DFT results

Cr2In3Cl7 (space group C2/m, monoclinic) was studied in r2SCAN+U+rVV10, where its net magnetic moment μ equals 0.67 μB per atom. Within DFT-r2SCAN, InNiHo (space group P-62m, hexagonal) is found to have a ΔH_f of -0.57 eV atom⁻¹. Pt2O3F2 (space group P-1) was studied in DFT-r2SCAN, where its single-crystal elastic constant C11 equals 178 GPa, its single-crystal elastic constant C12 equals 125 GPa, its single-crystal elastic constant C13 equals 91.7 GPa, its single-crystal elastic constant C22 equals 200 GPa, its single-crystal elastic constant C23 equals 75.8 GPa and its single-crystal elastic constant C33 equals 269 GPa. MgB2S4O16 (space group C2/c, monoclinic) was studied in DFT-r2SCAN, where its Mg-site V_zz equals -0.80 ×10²¹ V/m², its η of the EFG at Mg equals 0.47, its magnitude of e²qQ/h at the Mg site equals 3.84 MHz, its highest pure quadrupole resonance frequency of magnesium equals 1.11 MHz, its B-site V_zz equals 0.37 ×10²¹ V/m² and its η of the EFG at B equals 0.45. Within DFT-HSE06, HgSrTl2Br6 (space group R3, rhombohedral) is found to have a computed direct gap E_g^dir of 3.38 eV, a computed band-gap energy (incl. SOC) of 3.20 eV and a computed minimum direct band gap with spin-orbit coupling of 3.36 eV. GaMnMoC (space group P6_3mc, hexagonal) was studied in r2SCAN + SOC, where its MAE/V equals -0.69 MJ/m³, its magnetic anisotropy energy (MAE) equals -0.21 meV per magnetic atom and its magnetic polarization J (spin only) equals 0.50 T. GaPd6Mg5 (space group Immm, orthorhombic) was studied in DFT-r2SCAN, where its mean atomic volume equals 15.4 Å³/atom. Al4Au4Ba (space group I4/m, tetragonal) was studied in DFT-r2SCAN, where its hyperbolic window width equals 0.00 eV and its mean ε2 over 800–2500 nm (interband only, no Drude term) equals 32. VNb2Ge2 (space group P4/mbm, tetragonal) was studied in DFT-r2SCAN, where its mean ε2 over 800–2500 nm (interband only, no Drude term) equals 45. Within r2SCAN+U+rVV10, MnSO3·3H2O (space group P2_12_12_1, orthorhombic) is found to have a magnitude of e²qQ/h at the S site of 35.2 MHz and a highest pure quadrupole resonance frequency of sulfur of 17.6 MHz. Ga2CoF9 (space group C2/m, monoclinic) was studied in r2SCAN+U, where its single-crystal elastic constant C44 equals 89.2 GPa, its single-crystal elastic constant C55 equals 93.9 GPa, its single-crystal elastic constant C66 equals 59.9 GPa, its single-crystal elastic constant C15 equals 41.8 GPa, its single-crystal elastic constant C25 equals -44.8 GPa and its single-crystal elastic constant C35 equals -1.4 GPa. Within DFT-r2SCAN, Na2UN3 (space group C2/m) is found to have a computed band gap E_g of 0.38 eV.